Calculated properties

H-containing amorphous SiOCN (11 at.% H, simulated as Si40O40N18C10H14), reaction Si-C + H2O → Si-OH + H-C of one molecule with one Si-C bond, at a representative 1.88 Å Si–C bond, attacked Si coordinated by 2 O, 1 N and 1 C, leaving C by 2 H and 2 Si at 106°, 106° and 129° to the bond by PBE0-D3(BJ) on r2SCAN+rVV10 geometries (remark: the glass is a bond-switching model) => calculated gap of the cell at Γ (before the molecule comes) 6.04 eV, calculated gap of the cell at Γ (with the molecule beside it, before it reacts) 6.08 eV, calculated gap of the cell at Γ (at the transition state) 6.02 eV, calculated gap of the cell at Γ (in the product) 6.07 eV
Si52N56H16 model of Si-rich a-SiN:H with 13% hydrogen content, reaction Si-N + HF → Si-F + H-N of one molecule with one Si-N bond, one representative 1.71 Å bond, attacked Si coordinated by 1 H and 3 N, leaving N by 3 Si at 115° and 118° to that bond by r2SCAN+rVV10 (remark: the glass is a bond-switching model) => calculated gap of the cell at Γ (before the molecule comes) 2.65 eV, calculated gap of the cell at Γ (with the molecule beside it, before it reacts) 2.62 eV